Task: estimate the PBEsol result for rock salt caesium iodide.
Answer: lattice constant a 7.644 Å, mass per unit volume 3.863 g/cm3, mean NN distance 3.822 Å, shortest bond length from Cs to its first coordination sphere 3.822 Å and distance from Cs to its farthest first-shell neighbor 3.822 Å
In the lab, it shows a = 7.66 Å (β, rock-salt). In the lab, CsI (cubic, Pm-3m) shows a density of 4.51 g/cm³ (298 K).

Task: estimate the PBEsol result for Mn3Fe3Sn2 in P-6m2.
Answer: lattice constant a 5.393 Å, cell length c 4.200 Å, mass per unit volume 8.942 g/cm3 and mean NN distance 2.505 Å